Calculated properties

r2SCAN ΔSCF gives the complex formed by B at the Al position and a N vacancy defect (B$_{\mathrm{Al}}$–Vac$_{\mathrm{N}}$) in 2H-aluminum nitride (charge -1, atom: Al with 3 N at 1.92 to 2.06 Å and 1 B at 2.30 Å, 1.7 Å from the defect) (remark: such values missed their lab check, which had only other elements) a core-level Al 2p binding-energy shift (relative to the perfect crystal) of -0.88 eV, an initial-state part of the Al 2p shift (relative to the perfect crystal) of -0.45 eV and a final-state (screening) part of the Al 2p shift (relative to the perfect crystal) of -0.43 eV.
HSE06 ΔSCF on r2SCAN geometries gives C at the Al position (C$_{\mathrm{Al}}$) in α-alumina in R$\bar{3}$c (charge -1, atom: Al with 6 O at 1.87 to 2.18 Å and 1 C at 2.10 Å, 2.1 Å from the defect) (remark: such values missed their lab check, which had only other elements) a core-level Al 2p binding-energy shift (relative to the perfect crystal) of -0.38 eV.